BaBi2O6(10-10) slab in #162, outermost layer a half layer of BaO2, subsurface Bi, from the bulk band edges | HSE06 | EA 4.66 eV
C21H14BrClN2 in #2, chlorine-site vacancy (VCl) | DD-RSH-CAM | E(0/-) - E_VBM 4.24 eV | E_CBM - E(0/-) 1.13 eV
CaF2 in Fm-3m, La on Ca's site next to O on F's site | HSE06 (remark: the host may rearrange around La_Ca–O_F(+2); the host may rearrange around O_F(+2)) | E_bind for Fermi level at the host's own trapped hole's level (> 0 is attractive) -0.97 eV
Al0.25Fe0.75F3 in #167, random alloy | r2SCAN+U | mean magnitude of ms(Fe) inside atomic spheres 4.08 μ_B